Calculated properties

r²SCAN+rVV10 gives the (0001) surface plane of SrBi2O6 in P-31m, #162 (remark: perhaps lowered by a distortion) a surface energy per unit area of 1.61 J m⁻². DFT (r2SCAN) gives the (013) surface of BaY2F8 in I222 a surface energy per unit area of 0.44 J m⁻². DFT (r2SCAN) gives the (01-11) surface plane of Sc3OsCu2 in P-3m1, #164 a surface energy per unit area of 1.60 J m⁻². DFT (r2SCAN) gives the (110) surface plane of CaCr4C4 in I4/m, #87 a surface energy per unit area of 1.83 J m⁻². DFT (r2SCAN) gives the (111) surface of L12 Mn3Sb in Pm-3m a surface energy per unit area of 0.95 J m⁻². r²SCAN+U gives the (010) surface plane of hübnerite (MnWO4) a surface energy per unit area of 0.53 J m⁻². DFT (r2SCAN) gives the (102) surface plane of NdZnAsO in P4/nmm, #129 a surface energy per unit area of 0.73 J m⁻². DFT (r2SCAN) gives the (20-23) surface of ThCu2Sn in P63/mmc a surface energy per unit area of 1.41 J m⁻². r²SCAN+rVV10 predicts that the (101) surface plane of C11H15BF2 in P-1, #2 has a surface energy per unit area of 0.12 J m⁻². DFT (r2SCAN) gives the (10-10) surface plane of Ti3V2Si3 in P63/mcm, #193 a surface energy per unit area of 2.52 J m⁻². DFT (r2SCAN) predicts that the (15-1) surface of Na4SnO3 in Cc has a surface energy per unit area of 0.59 J m⁻². DFT (r2SCAN) predicts that the (130) surface of YPtCu in Cmcm has a surface energy per unit area of 1.18 J m⁻². r²SCAN+rVV10 predicts that the (001) surface plane of P4O7Se in P-1, #2 has a surface energy per unit area of 0.16 J m⁻². DFT (r2SCAN) gives the (101) surface plane of OsGa2 in Fddd, #70 a surface energy per unit area of 1.84 J m⁻². DFT (r2SCAN) gives the (211) surface plane of λ-LaBO3 a surface energy per unit area of 0.88 J m⁻². DFT (r2SCAN) gives the (100) surface of spinel MnCr2S4 in Fd-3m (remark: may be polar) a surface energy per unit area of 0.86 J m⁻². DFT (r2SCAN) gives the (110) surface of Fe8Ir in I4/mmm a surface energy per unit area of 2.50 J m⁻². r²SCAN+rVV10 predicts that the (130) surface of HfTi2N4 in Cmcm has a surface energy per unit area of 1.94 J m⁻². DFT (r2SCAN) gives the (10-10) surface of kagome FeSn in P6/mmm a surface energy per unit area of 1.02 J m⁻². DFT (r2SCAN) predicts that the (0001) surface plane of Hf4N3 in R3m, #160 has a surface energy per unit area of 2.27 J m⁻². r²SCAN+rVV10 gives the (0001) surface of Sn2Te3 in R-3m a surface energy per unit area of 0.18 J m⁻². DFT (r2SCAN) gives the (101) surface of RaAlSi5O2N7 in P1 a surface energy per unit area of 2.07 J m⁻². DFT (r2SCAN) predicts that the (110) surface of Ag2CdGeTe4 in I-4 has a surface energy per unit area of 0.38 J m⁻². r²SCAN+rVV10 predicts that the (101) surface of Li2CaSiO4 in I-42m has a surface energy per unit area of 1.34 J m⁻². DFT (r2SCAN) predicts that the (100) surface plane of V6Mo5Al in Immm, #71 has a surface energy per unit area of 2.76 J m⁻². DFT (r2SCAN) gives the (111) surface of RuIn3 in P42/mnm (remark: may be polar) a surface energy per unit area of 1.09 J m⁻². r²SCAN+rVV10 predicts that the (101) surface plane of ZnIn2SnP4 in I-42m, #121 has a surface energy per unit area of 0.97 J m⁻². DFT (r2SCAN) gives the (111) surface plane of fluorite-type AuGa2 a surface energy per unit area of 0.75 J m⁻². DFT (r2SCAN) gives the (104) surface plane of Sc4FeAl3 in P4/mmm, #123 a surface energy per unit area of 1.43 J m⁻². DFT (r2SCAN) predicts that the (110) surface of In2SbP in I-42d has a surface energy per unit area of 0.55 J m⁻². r²SCAN+rVV10 predicts that the (110) surface plane of HgCo2S4 in Fd-3m, #227 (non-spin-polarized) (remark: may be polar) has a surface energy per unit area of 1.09 J m⁻². DFT (r2SCAN) predicts that the (11-20) surface plane of wurtzite BN has a surface energy per unit area of 2.39 J m⁻².